Computed values

crystal, symmetry, system, theory, remark, result
ordered Mg0.25Zn0.75Se, "P-43m, #215", "Si replacing Se, an ordered alloy, in the growth that favours it most, with chemical potentials relative to the elements of 0 eV for Si and -1.7 eV for Se", r2SCAN with HSE06 band edges, not checked against measurements, formation energy with the Fermi level at midgap 2.81 eV
rhombohedral TiBaO3, -, "Gd replacing Ba, with the pure elements as reservoirs", HSE06, the guest's 4f shell is frozen; not checked against measurements, formation energy with the Fermi level at midgap -1.73 eV; equilibrium charge state for a mid-gap Fermi level 1 e; formation energy in the +1 charge state with the Fermi level at the valence band maximum -3.81 eV
GaAlSb2, P-4m2, "C on Sb's site, an ordered alloy, with the pure elements as reservoirs", rev-vdW-DF2 with HSE06 band edges, not checked against measurements, formation energy with the Fermi level at midgap 1.56 eV; equilibrium charge state for a mid-gap Fermi level -1 e
ordered Ga0.75Al0.25P, "P-43m, #215", "Pt replacing Al, an ordered alloy, with the pure elements as reservoirs", rev-vdW-DF2 with HSE06 band edges, a lower state may be missing; not checked against measurements, formation energy with the Fermi level at midgap 2.14 eV; equilibrium charge state for a mid-gap Fermi level -1 e